Formula, Theory, Remark, 0 K thermochemical threshold energy [eV]
gas-phase ion-pair formation e⁻ + La(NH2)(NMe2)2 → La(NH2)(NMe2)⁺ + NMe2⁻ + e⁻, PBE0-D3(BJ)//ωB97X-D3(BJ), not checked against measurements, 7.64